| crystal | case | theory | remark | log10 k_des (k_des in s⁻¹) for desorption of the intact molecule at 150 °C | log10 k_des (k_des in s⁻¹) for desorption of the intact molecule at 250 °C | log10 k_des (k_des in s⁻¹) for desorption of the intact molecule at 350 °C |
|---|---|---|---|---|---|---|
| α-cristobalite SiO2(101) with 4.9 OCH3 per nm² | butanethiol adsorbed, 1.63 nm² cell | transition-state theory on optB88-vdW//r2SCAN+rVV10 | not checked against measurements | 11.0 | 12.2 | 12.9 |